First-principles data

crystal	case	theory	remark	result
otherwise hydrogen-terminated silicon (001)-(2×1) with one phosphorus atom in the nearest equivalent top site not bonded to the reaction site	reaction SiH2Cl2(g) → SiH2Cl* + Cl* (dissociative adsorption) at the two atoms of one dimer (bare Si and bare Si), H-free P, 2.36 nm² cell	transition-state theory on r2SCAN+rVV10	this method missed its lab check on barriers	log10 of the rate of crossing the barrier in s⁻¹ (from the gas at 1 Torr, per free site, 400 °C) 3.2; log10 of the rate of crossing the barrier in s⁻¹ (from the gas at 1 Torr, per free site, 600 °C) 2.8; log10 of the rate of crossing the barrier in s⁻¹ (from the gas at 1 Torr, per free site, 800 °C) 2.6; log10 of the rate of crossing the barrier in s⁻¹ (from the gas at 1 Torr, per free site, 1000 °C) 2.5; log10 of the rate constant of crossing the barrier in s⁻¹ (from the adsorbed state, 400 °C) 11.4; log10 of the rate constant of crossing the barrier in s⁻¹ (from the adsorbed state, 600 °C) 11.5
diffusion of the Al vacancy along the Σ7 (321)[-111] symmetric tilt grain boundary in CsCl-type RuAl	-	RPBE	not checked against measurements; not relaxed in its magnetic state	segregation energy from the same defect in bulk RuAl (negative if bound) -1.41 eV
Si₂H₆* dissociation to 2 SiH₃* on Ir(111) pre-covered with 7.8 Si atoms/nm²	supercell area of 1.03 nm²	r2SCAN+rVV10//rev-vdW-DF2	not checked against measurements	reaction energy (each species adsorbed separately) -1.60 eV
Σ39 (752)[-111] symmetric tilt grain boundary in diamond-cubic Si	-	r2SCAN	-	radius of the largest interstitial hole, to the nearest nucleus 2.73 Å
bare Cu(111) slab	reaction C6H9* + H2 → hexyne + H* at a full inhibitor layer of 3-hexyne (bound by hexyne → C6H9* + ½ H2; 2.7 per nm²), surface cell area 1.48 nm²	optB88-vdW//r2SCAN+rVV10	r2SCAN+rVV10 missed its lab check on layers' densities and losses; a higher saddle may lie on the way	activation barrier (from the adsorbed state) 0.91 eV; transition-state energy (relative to the separated reactants) 0.83 eV
isolated neutral B–Sb atom pair	vs. Ecm, classical scattering on the repulsive part of V(r), lowest state found	scalar-relativistic Hartree-Fock	not checked against measurements	momentum-transfer cross section (at 100 eV) 2.72 Å²; momentum-transfer cross section (at 300 eV) 1.50 Å²; momentum-transfer cross section (at 1000 eV) 0.697 Å²; momentum-transfer cross section (at 3000 eV) 0.294 Å²
bare (-111)-oriented monoclinic HfO₂ surface	ordered monolayer of the phosphonic acid C12H27O3P (R-PO(OH)2 → RPO3H* + H*, R = dodecyl, H* on a surface anion), 2.29 molecules/nm², 1 per cell	optB88-vdW on rev-vdW-DF2 geometries	not checked against measurements; protons moved, so the layer isn't quite the equation's product	reaction energy per molecule (from the uncoated surface and the gas, negative if favourable) -4.86 eV
amorphous InGaZnO₄	In atom (with a share of the trapped electrons; neighbours O at 2.10, 2.18 and 2.29 Å; nearest metal Ga at 2.64 Å; 1.36 Å from the defect) at an O vacancy (charge 0; the missing O was bonded to 1 In, 1 Ga and 1 Zn; nearest metals In at 1.4 Å, Ga at 1.6 Å, Zn at 2.3 Å, Zn at 2.8 Å and Zn at 3.0 Å)	r2SCAN	a learned potential made the glass	gain of s electrons in the atom's sphere (relative to the same atom without the defect) 0.12
CH₃NHCHC/Ni(111) adsorption system	-	optB88-vdW//rev-vdW-DF2	the same calculation in rev-vdW-DF2 missed its lab check	formation energy (against CH4(g), NH3(g) and H2(g)) 2.89 eV
bare Mo(110) slab	reaction Mo(NtBu)2(NMe2)2 → Mo(NtBu)2(NMe2)* + NMe2* (Mo(NtBu)2(NMe2)2 = bis(tert-butylimido)bis(dimethylamido)molybdenum) at a full inhibitor layer of acetylacetone (enol) (bound by Hacac → C5H7O2* + ½ H2; 3.3 per nm²), lateral cell area 1.54 nm², under 10 Pa of gas	transition-state theory on optB88-vdW//r2SCAN+rVV10	not checked against measurements; from a constrained structure, not a true saddle; with estimated vibrations	log10 of the rate constant of the reaction from the adsorbed state in s⁻¹ (250 °C) -44.9
zincblende InP	Cr interstitial (Crᵢ)	DD-RSH-CAM	a lower state may be missing; a charge may not be stable; this method missed its lab check on levels	emission width at 300 K (electron capture at charge +2) 0.26 eV
CH* -> C* + H* on Si-terminated CoSi₂(111)	-	rev-vdW-DF2	this method missed its lab check; the surface itself rearranges	activation barrier from the adsorbed reactant 1.27 eV
SiMe3(NMe2) adsorbed on bare TiN(111), ending in Ti	non-dissociative adsorption, θ = 1.08 nm⁻²	r2SCAN+rVV10	this method missed its lab check; the slab's magnetism is unchecked; the slab's magnetism is probably much exaggerated; at best metastable, as a reacted form is lower in r2SCAN+rVV10	adsorption energy (negative if bound) -1.13 eV
gaseous WS2	name: tungsten disulfide	ωB97M-V//ωB97X-D3(BJ)	the singlet is spin-contaminated, so the true gap may differ much; a ground state's spin is unsure	electronic energy of the singlet relative to the triplet 0.09 eV
bare (001) surface of C54-TiSi₂	Cl atom (bonded to 2 Ti of the surface) of reacted HCl (split into Cl (on Ti) and H (on Si and Ti)), at a coverage of 0.64/nm²	r2SCAN ΔSCF on r2SCAN+rVV10 geometries	its lab check passed, but had no case like this; the thin slab distorts; the surface is metastable, as it has a lower form; includes a rearrangement of the slab; other products may be lower	core-level Cl 2p3/2 binding energy (from the Fermi level, calibrated to one measured line) 198.75 eV
a-SiO₂ with OH coverage of 4.1 nm⁻²	O atom (in a molecule with no bond to the surface; bonded to C; one of 3 alike) of intact adsorbed tricarbonyl(1,3-cyclohexadiene)ruthenium, at a coverage of 0.69/nm²	HSE06 ΔSCF on r2SCAN+rVV10 geometries	not checked against measurements; one small patch, and a learned potential made the glass; the surface is metastable, as it has a lower form	core-level O 1s binding-energy shift (relative to O bonded to C in gaseous Ru(chd)(CO)3) -0.47 eV